With PBEsol, we obtain for monoclinic Sn₂SiTeSe₂S [Cm] (remark: doubtful: the cell and its end members may not have kept one structure) an energy of mixing from Sn2SiSe3S and Sn2SiTe3S in the Cm structure of -11.66 meV/atom.

With PET-OMat-S (machine-learned potential), we obtain for monoclinic Sn₂SiTe₂SeS [Cm] (remark: doubtful: the cell and its end members may not have kept one structure) an energy of mixing from Sn2SiSe3S and Sn2SiTe3S in the Cm structure of 16.02 meV/atom.